First-principles data

PBEsol gives Sn2Cu2NiAg3 in Amm2, orthorhombic a ΔHf of 0.04 eV per atom.
HSEsol predicts that La2In in Cmcm, orthorhombic has a density of states N(E) averaged over approximately EF ± 0.2 eV of 0.807 states/eV per atom.
PBEsol predicts that Sr2BaBPO3 in P6_3mc, hexagonal (remark: doubtful) has an orientationally averaged effective hole mass (harmonic average) of 1.007 m_0.
r2SCAN gives MoTaCN in Pmn2_1, orthorhombic a density of states N(E) averaged over approximately EF ± 0.2 eV of 0.350 states/eV per atom.
HSE06 gives Cd2Nb in P6/mmm, hexagonal a theoretical energy band gap of 0.00 eV.
revTPSS gives L21 TiCo2Mn a total magnetic moment per atom of 1.25 μ_B/atom.
PBEsol predicts that PbMg4SeTe4 in I4/mmm has a me* of 0.26 m_0.
PET-MAD-S 1.6 (machine-learned potential) gives ordered Rb0.5K0.5ZnF3 in Fm-3m, cubic a mean atomic volume of 13.5 A^3/atom.
AM05 predicts that PtTiSi in P-62m, hexagonal has a relative energy vs. the F-43m polymorph of -72.62 meV atom⁻¹.
r2SCAN gives InCu6Li in P-6m2, hexagonal an electrical resistivity at 300 K of 5.7 μΩ·cm.
PET-MAD-S 1.6 (machine-learned potential) gives AlW2C in P6_3/mmc, hexagonal (-0.75% isotropic strain within the (10-10) plane) an E_strained − E_unstrained of 1.947 meV atom⁻¹ and a mean in-plane stress (negative in compression) of -3.149 GPa.
HSE06 gives Ni4Cu3Ge2 in P-3m1, trigonal a density of states N(E) averaged over approximately EF ± 0.2 eV of 0.399 states/eV per atom.
r2SCAN predicts that SnGaSb in P-3m1, trigonal (remark: without LO-TO splitting) has a highest-frequency Γ mode without LO–TO splitting of 244 cm-1.
TASK gives HgO2 in Pa-3 a theoretical min. direct gap of 0.200 eV.
r2SCAN gives half-Heusler RuNbSb (-1.2% isotropic strain within the (001) plane) a theoretical min. direct gap of 1.698 eV.
r2SCAN predicts that InGaAl2Sb4 in P-4m2 (at 3 GPa) has a unit-cell edge length a of 4.354 Å, a unit-cell edge length c of 12.31 Å, a ρ_calc of 5.163 g/cm³, a mean NN distance of 2.649 Å, a shortest Ga–neighbor distance in the first coordination shell of 2.634 Å and a longest Ga–X distance (X = first-shell neighbor) of 2.634 Å.
HSE06 gives akimotoite (magnesium metasilicate) a unit-cell edge length a of 4.724 Å, a unit-cell edge length c of 13.56 Å, a ρ_calc of 3.816 g/cm³, a mean NN distance of 1.809 Å, a shortest Si–neighbor distance in the first coordination shell of 1.763 Å and a longest Si–X distance (X = first-shell neighbor) of 1.820 Å. In experiments on it, a = 4.735, c = 13.576 Å (akimotoite (ilmenite type), 298 K, after decompression from high-pressure run) and the density is 3.8 g/cm³ (akimotoite).
r2SCAN predicts that CrRbF6 in R-3, rhombohedral (-2.4% isotropic strain within the (0001) plane) has a mean atomic volume of 14.4 A^3/atom.
HSE06 gives Mg2Sb3As in C2 a theoretical energy band gap of 1.34 eV.
LDA predicts that ReMo2SSe5 in Cm, monoclinic (remark: doubtful: it includes the strain energy of another functional's geometry) has a ΔHf of -0.60 eV per atom.
evGW0@r²SCAN gives AlCu2BSe4 in I-4, tetragonal a theoretical min. direct gap of 2.374 eV.
r2SCAN gives ordered Ba0.2Ca0.8Te in C2/m, monoclinic (-3% isotropic strain within the (001) plane) a minimum optical phonon frequency ω_min at the Γ point (imaginary modes negative) of 57.36 cm-1.
MACE-MPA-0+D3(BJ) (machine-learned potential) gives Se4O9 in R-3, rhombohedral (-2% isotropic strain within the (0001) plane) (remark: without LO-TO splitting) a highest-frequency Γ mode without LO–TO splitting of 725 cm-1.
HSE06 gives enargite-type copper thiophosphate (+1.6% biaxial strain parallel to (001), zero out-of-plane strain) a theoretical energy band gap of 2.24 eV.
r2SCAN predicts that cobalt monoboride in Cmcm, orthorhombic (remark: without LO-TO splitting) has a highest-frequency Γ mode without LO–TO splitting of 717 cm-1.
TM predicts that ordered Rb2Te0.5Se0.5 in P4/mmm, tetragonal has a mean atomic volume of 46.4 A^3/atom.
r2SCAN predicts that ordered Ta0.5Nb1.5Ni in Fmm2, orthorhombic has a mean atomic volume of 15.5 A^3/atom.
r2SCAN predicts that Zn3AuNi2 in P4/mmm, tetragonal has a ΔHf of -0.22 eV per atom.
PBEsol gives ordered Ba0.5Sr0.5 in Pm-3m, cubic a C44 of 12.08 GPa, a Poisson's ratio νH in the Hill approximation of 0.249, a longitudinal wave velocity of the polycrystalline aggregate of 2.383 km/s, a transverse sound velocity vt of the polycrystalline aggregate of 1.377 km/s and a Debye temperature from elastic wave velocities of 119.8 K.
AM05 predicts that ordered Ta0.5Nb0.5Ru3 in P4/mmm, tetragonal has a ΔHf of -0.12 eV per atom.
r²SCAN+D4 gives Bi2TlAg3O6 in C2/m, monoclinic (remark: doubtful: the cell and its end members may not have kept one structure) a formation energy referenced to the R-3m phases of AgTlO2 and AgBiO2 of -16.57 meV atom⁻¹.
HSE06 gives Rh3BaB2 in P6/mmm, hexagonal (remark: doubtful: it includes the strain energy of another functional's geometry) a ΔHf of -0.60 eV per atom.